First-principles data

According to optB88-vdW, AgCN (P6mm) (remark: doubtful: it relaxed to a cell whose proportions differ from the given one's by over 8%) has an electron effective mass m* of 0.40 m_e.